First-principles data

Formula	Space group	Theory	Shear modulus [GPa]	E [GPa]
Nb$_{3}$AsS$_{6}$	P6$_{3}$/mcm, no. 193	DFT (r2SCAN)	57	140